Simulation summary

cesium molybdenum telluride CsMo$_{6}$Te$_{7}$ (R$\bar{3}$, no. 148) by r2SCAN meta-GGA -> calculated VBM–CBM gap 0.00 eV
β-K$_{3}$AlF$_{6}$ (I4/m, no. 87) by HSE06 hybrid DFT -> calculated VBM–CBM gap 8.92 eV